First-principles data

Calculations on a Ga atom (neighbours O at 1.83, 1.84, 1.88 and 1.89 Å; nearest metal Zn at 2.89 Å; 4.05 Å from the defect) at an O vacancy holding one H (charge 0; as H on metal; the missing O was bonded to 1 In and 2 Ga; nearest metals Ga at 1.7 Å, In at 2.2 Å, Ga at 2.8 Å, Ga at 2.8 Å and Ga at 3.3 Å) in amorphous InGaZnO_x (In/Ga/Zn molar ratio 1/3/2) with HSE06 on r2SCAN geometries (remark: not checked against measurements; a learned potential made the glass; this method's Ga and In couplings were 30 to 70% too small in two measured radicals; the isotropic part lacks core polarization; this form is never the stable one in HSE06) yield an isotropic ⁶⁹Ga hyperfine coupling of 68.8 MHz, a principal ⁶⁹Ga hyperfine value (smallest in size) of 65.2 MHz, a principal ⁶⁹Ga hyperfine value (middle in size) of 65.7 MHz and a principal ⁶⁹Ga hyperfine value (largest in size) of 75.6 MHz.